Crystal & Symmetry & Case & Functional & Result \\
\hline
Lu$_{3}$RhNi$_{2}$ & P4/mmm, no. 123 & - & vdW-DF2 & lowest zone-center optical phonon frequency (negative if imaginary) 48.61 cm-1 \\
NaIn2GaI4 & P2/m & +1.5% uniaxial strain along [001], other dimensions held & DFT-r2SCAN & average nearest-neighbour interatomic distance 3.341 Å; distance from indium to the closest atom in its first coordination shell 3.472 Å; maximum first-shell bond length around indium 3.532 Å \\